Simulation summary

compound & symmetry & case & method & remark & result \\
\hline
Cd4SeTe3 & Pc & neutral Te vacancy (site 2 of 3), 32-atom cell, from the pure elements & r²SCAN & doubtful: it includes the strain energy of another functional's geometry & defect formation energy 2.4 eV \\
CsTlTe & P3m1 & (11-20)-oriented surface, thickness t = 9.9 Å & LDA & doubtful: it includes the strain energy of another functional's geometry & surface energy 0.2 J/m² \\
NaAuSe2 & P21/c & neutral oxygen interstitial defect, 32-atom cell, μ_i = μ_i(pure element) & r²SCAN & - & defect formation energy -0.8 eV \\
Hf2S & P-3m1 & Mo substituting for Hf, 1 in 18 & r²SCAN & - & substitution energy 2.3 eV \\
Zr6SnBi2 & P-62m & (10-10)-oriented surface, thickness t = 6.7 Å & r²SCAN & - & mean distance to the nearest neighbour 2.914 Å; distance between the film's outermost nuclei 4.650 Å; shortest distance between two atoms 2.848 Å \\
InNbO3 & - & neutral In vacancy in a sheet, 30-atom cell, from the pure elements & MS0 & doubtful: it includes the strain energy of another functional's geometry & defect formation energy 1.2 eV \\
LaRhAl4Si2 & P4/mmm & - & r²SCAN+SOC & - & density of states within about 0.4 eV of the Fermi level 0.286 states/eV per atom \\
TiVCrMn & P4mm & (110)-oriented surface, thickness t = 8.2 Å & HSE12s & doubtful: it includes the strain energy of another functional's geometry & surface energy 2.9 J/m² \\